PET-OMat-S (machine-learned potential) run on Hf5 Rh1 Ru4 [P4/mmm], -1% (001) biaxial strain finished: volume = 16.9 Å³/atom
DFT-PBEsol run on Ge4 Mn4 Y3 [Immm] finished: volume = 17.2 Å³/atom